Calculated properties

crystal	symmetry	system	functional	calculated E_gap [eV]
Ga2Ni4O17Sr6	C222_1	no spin	r²SCAN+U	1.19